Crystal  Symmetry  Case  Theory  Result
Re3Co (10-10) surface  P63/mmc, No. 194  13.8 Å slab  LDA  electronic DOS in a window of about ±0.2 eV centered on the Fermi energy 0.930 states/eV per atom
dhcp Co  P63/mmc  (0001) surface, 13.9 Å film  LDA  net spin moment 1.57 Bohr magnetons per atom
rock-salt InN  Fm-3m  (001) surface, 14.0 Å film  PBEsol  workfunction 4.33 eV
chalcopyrite-type zinc germanium diphosphide (110) surface  -  3.9 Å slab  HSE03  valence band maximum below the vacuum level 6.08 eV